Simulation summary

We ran r2SCAN on Hf2 In3 in P4/m and found that its σ_abs/V for a small spherical nanoparticle in water at λ = 400–700 nm is 11 μm²/μm³ and its σ_abs/V for a small spherical nanoparticle in water at λ = 700–1350 nm is 5.0 μm²/μm³.
When Al2 Mg1 S2 Se2 in R-3m is calculated with r2SCAN+rVV10, the computed aV (lowest direct gap) is -3.17 eV and the K is 34.4 GPa.
When HfZr4N6 in Cmcm is calculated with r2SCAN, the average Bader volume of Hf is 11.1 Å^3, the average Bader volume of Zr is 11.0 Å^3 and the average Bader volume of N is 13.2 Å^3.
We ran r2SCAN on Fe2 Rh1 in P-3m1 and found that its Fe 3d orbital occupancy per atom is 6.6, its occupied Fe 3d band center relative to the Fermi level is -3.16 eV, its Rh 4d orbital occupancy per atom is 8.4 and its occupied Rh 4d band center relative to the Fermi level is -3.24 eV.
We ran r2SCAN+U on Co3 Cr1 O16 P4 in Pm and found that its EFG Vzz (Cr) is -5.12 ×10²¹ V/m², its Cr quadrupolar asymmetry parameter ηQ is 0.16, its Cr quadrupolar coupling constant CQ (absolute value) is 18.6 MHz and its maximum chromium nuclear quadrupole resonance (NQR) frequency is 9.32 MHz.
We ran r2SCAN with spin–orbit coupling on Cs2Rb2HgSb2 in R-3m and found that its valence-band spin splitting Δv is 0.00 meV, its valence-band spin-splitting strength αv is 0.00 eV Å, its conduction band spin-splitting energy is 0.00 meV and its k-linear conduction-band spin-splitting coefficient is 0.00 eV Å.
When Au6 Ba2 Ge1 Sb1 in C2/m is calculated with r2SCAN, the computed E_gap with SO coupling is 0.00 eV.
When Bi2 O6 Sr1 Ti1 in R3 is calculated with r2SCAN shifted to the HSE06 gap with spin–orbit coupling, the n(0) is 2.37, the high-frequency dielectric constant is 5.60, the real part of the complex refractive index at 589 nm is 2.50, the optical anisotropy Δn in the long-wavelength limit is 0.142, the Δn(589 nm) is 0.185 and the V-number is 12.
We ran r2SCAN on Ca2 In3 Si2 in C2/m and found that its intensity reflection coefficient at 450 nm is 61 %, its intensity reflection coefficient at 550 nm is 61 %, its intensity reflection coefficient at 633 nm is 61 % and its intensity reflection coefficient at 650 nm is 61 %.
We ran r2SCAN+U on Mg1 Mn4 O8 in R-3m and found that its Mn 3d orbital occupancy per atom is 4.9, its band center ε_3d − E_VBM of occupied Mn states is -4.28 eV, its O 2p orbital occupancy per atom is 5.0 and its band center ε_2p − E_VBM of occupied O states is -3.90 eV.
We ran r2SCAN+rVV10 on Cl3 I3 K8 O1 in R-3m and found that its average Bader volume of K is 22.2 Å^3, its average Bader volume of O is 23.5 Å^3, its average Bader volume of I is 58.4 Å^3 and its average Bader volume of Cl is 40.4 Å^3.
When Br3 Sb1 Sr2 Yb1 in P4/mmm is calculated with r2SCAN+rVV10, the ΔEf is -1.93 eV per atom.
When Hf2 Zn6 Zr1 in P6/mmm is calculated with r2SCAN, the Hf 5d partial density of states at the Fermi level per eV per Hf atom is 1.35, the Zr 4d partial density of states at the Fermi level per eV per Zr atom is 1.52 and the Zn 3d partial density of states at the Fermi level per eV per Zn atom is 0.023.
When Cl1 Co1 O6 Se2 Sm1 in P-1 is calculated with r2SCAN+U, the Curie temperature excluding 4f moments is 3.9 K, the mean-field ordering temperature excluding 4f moments is 24 K, the Curie-Weiss temperature ΘCW (4f moments not included) is -17 K and the magnon bandwidth W is 4.0 meV.
We ran r2SCAN on Al1 Cr3 Se8 Zn2 in R-3m and found that its ⟨q_Bader⟩(Zn) is 0.84 e, its ⟨q_Bader⟩(Al) is 2.24 e, its ⟨q_Bader⟩(Cr) is 1.29 e and its ⟨q_Bader⟩(Se) is -0.97 e.
We ran r2SCAN+U on NaCd2PuO6 in R3 and found that its average volume per atom is 13.8 Å^3/atom.
We ran r2SCAN on In1 Rh1 Y1 in P-62m and found that its plasma energy is 3.31 eV, its root mean square (RMS) electron velocity on the Fermi surface is 3.91 ×10⁵ m/s, its ρλ is 18.9 ×10⁻¹⁶ Ω m², its ωp,min is 2.83 eV, its largest principal value of ωp is 4.11 eV and its ρλ product along the best axis is 12.4 ×10⁻¹⁶ Ω m².
We ran r2SCAN on Bi1 Nb1 Zr2 in P4/mmm and found that its imaginary dielectric function ε2 (interband only) at 0.5 eV is 20, its imaginary dielectric function ε2 (interband only) at 0.75 eV is 31, its imaginary dielectric function ε2 (interband only) at 1 eV is 34, its imaginary dielectric function ε2 (interband only) at 1.25 eV is 31, its imaginary dielectric function ε2 (interband only) at 1.5 eV is 28 and its imaginary dielectric function ε2 (interband only) at 2 eV is 25.
We ran r2SCAN+rVV10 on C6H8N2NiO4S in Cmcm and found that its N 2p orbital occupancy per atom is 4.0, its band center ε_2p − E_VBM of occupied N states is -6.51 eV, its H 1s orbital occupancy per atom is 0.6, its band center ε_1s − E_VBM of occupied H states is -6.90 eV, its Ni 3d orbital occupancy per atom is 8.3 and its band center ε_3d − E_VBM of occupied Ni states is -1.89 eV.
When Ir2 Nb1 Sr1 Ti1 in I-4m2 is calculated with r2SCAN, the Ti 3d orbital occupancy per atom is 2.8, the occupied Ti 3d band center relative to the Fermi level is -2.14 eV, the Nb 4d orbital occupancy per atom is 4.4, the occupied Nb 4d band center relative to the Fermi level is -2.53 eV, the Ir 5d orbital occupancy per atom is 8.0 and the occupied Ir 5d band center relative to the Fermi level is -3.24 eV.
We ran r2SCAN on La3Ni2PdSn3 in P-62m and found that its EFG Vzz (Sn) is 10.7 ×10²¹ V/m² and its Sn quadrupolar asymmetry parameter ηQ is 0.06.
We ran r2SCAN on ScNi4P3 in P4/mmm and found that its wavelength of the reflectance dip is 610 nm and its minimum reflectance of the dip is 43 %.
When Cl2 F4 Hf1 K2 in C2/m is calculated with HSE06, the computed Eg (direct) is 7.36 eV, the computed E_gap with SO coupling is 7.29 eV and the computed smallest direct gap including spin–orbit coupling (SOC) is 7.29 eV.
When F5 Fe3 O1 in Cmmm is calculated with r2SCAN+U, the ⟨q_Bader⟩(Fe) is 1.73 e, the ⟨q_Bader⟩(O) is -1.21 e and the ⟨q_Bader⟩(F) is -0.80 e.